RPBE ΔSCF on r2SCAN+rVV10 geometries predicts that a surface Cu atom (bonded to 9 Cu, and to C of the adsorbate; 0.1 Å above the adsorbate-free surface's top heavy atom; one of 3 alike) beside the adsorbed product of the step AlMe3 → AlMe2* + Me* on bare Cu(111) surface (at a coverage of 1.14/nm²) (remark: its lab check passed, but had no case like this; the product may have lower forms) has a core-level Cu 2p3/2 binding energy (from the Fermi level, calibrated to one measured line) of 932.64 eV and a core-level Cu 2p3/2 binding-energy shift (relative to the substrate's own line) of -0.17 eV.